According to r2SCAN+rVV10, the perovskite compound BaZrO$_3$ (epitaxial (110) film at -2% misfit strain, orthorhombic Imma) (remark: not checked against measurements) has an average Ba bond length of 2.912 Å, a minimum first-shell bond length R$_{min}$ of Ba of 2.785 Å, an effective number of nearest neighbors around Ba of 11.4, a largest barium shift from the ideal position of 0.01 Å, an average Zr bond length of 2.085 Å and a minimum first-shell bond length R$_{min}$ of Zr of 2.066 Å.